Simulation summary

digallium pentatelluride (C2/m), neutral missing Te atom (4-fold site), Te-rich case, periodic cell with 35 atoms | PET-OMat-S (machine-learned potential) (remark: doubtful: it includes the strain energy of another functional's geometry) | defect formation enthalpy ΔHf: 0.9 eV
Al2GaCuRh2Hf3(0 1 0) surface (Amm2), t_film = 6.2 Å | DFT (PBEsol) | calculated VBM–CBM gap: 0.0 eV
Mg2NH (Fd-3m) | mBJ (remark: doubtful) | hole conductivity effective mass (directional harmonic mean): 1.303 m_0
ZnCu2SiS2Te2 (Fmm2), Cl-for-S substitution, 1 of 8 replaced | r2SCAN+D4 | substitution energy E_sub: 0.8 eV